Simulation summary

Crystal & Symmetry & Method & Remark & ΔH_f [eV atom⁻¹] \\
\hline
monoclinic CrMo3B4 (chromium molybdenum boride) & Cm, no. 8 & OFR2 & doubtful: it includes the strain energy of another functional's geometry & -0.46 \\